{"formula": "La₂Pd₃Sn₅", "sg": "Ibam", "xc": "r2SCAN", "electrons per atom (filled shells, La 5d)": 2.2, "band centre from the Fermi level (filled shells, La 5d) [eV]": -2.43, "electrons per atom (filled shells, La 4f)": 0.2, "band centre from the Fermi level (filled shells, La 4f) [eV]": -1.65, "electrons per atom (filled shells, Pd 4d)": 9.3, "band centre from the Fermi level (filled shells, Pd 4d) [eV]": -3.66}